Calculations on MgPd2PtN3F3 [#6] with DFT-PBE yield an electronic DOS in a window of about ±0.4 eV centered on the Fermi energy of 0.361 states/eV per atom.
With vdW-DF-cx, we obtain for a chromium-for-niobium substitution in WNbS2Se2 [#156] (substitution level 1/4) an electronic DOS in a window of about ±0.4 eV centered on the Fermi energy of 0.309 states/eV per atom, a spin polarization ratio near the Fermi energy of -27.10 %, a total spin magnetic moment of the cell of 1.774 μB and a largest on-site spin moment of 1.446 μB.